At the r2SCAN level, Co₂RuGaC (P4/mmm, No. 123) shows an average volume per atom of 11.2 A^3/atom.